Calculated properties

With transition-state theory on rev-vdW-DF2//r²SCAN+rVV10, we obtain for the reaction MoCl5 → MoCl4* + Cl* at a full inhibitor layer of iodoethane (bound by EtI → C2H5* + I*; 1.7 per nm²) on clean (100)-oriented TiN surface (1.78 nm² cell, gas at 10 Pa) (remark: not checked against measurements; its electronic state is in doubt; the inhibitors move aside, over an unknown barrier; with estimated vibrations) a k_B T² d ln k/dT for the reaction from the adsorbed state at 400 °C of 0.99 eV, a log10 of the first-order rate constant for reaction of the adsorbed species, in s⁻¹, at 400 °C of 5.8, a common logarithm of the rate coefficient for the reverse process (per second) at 400 °C of 6.8 and a base-10 logarithm of the per-site forward rate in s⁻¹ at 400 °C, assuming no reverse reaction of 4.1. With transition-state theory on r²SCAN+rVV10, we obtain for the reaction [C5H14NSi]* + HfCp2Me2 → Me* + [C5H14NSi]Hf(C5H5)2Me* (HfCp2Me2 = bis(cyclopentadienyl)dimethylhafnium) at a full inhibitor layer of (dimethylamino)trimethylsilane (bound by SiMe3(NMe2) → SiC5H14N* + ½ H2; 1.9 per nm²), less one molecule per cell, on bare Ru(0001) (1.57 nm² cell, gas at 10 Pa) (remark: not checked against measurements; from a constrained structure, not a true saddle; with estimated vibrations) a log10 of the net rate per site in s⁻¹ at 150 °C, ignoring competing reactions of -20.1, a log10 of the net rate per site in s⁻¹ at 250 °C, ignoring competing reactions of -13.7 and a log10 of the net rate per site in s⁻¹ at 350 °C, ignoring competing reactions of -11.0.